{"compound": "(110) SrAuAs surface", "space_group": "I4₁md, #109", "system": "7.7 Å film", "method": "r2SCAN", "E_vac − E_CBM [eV]": 3.4}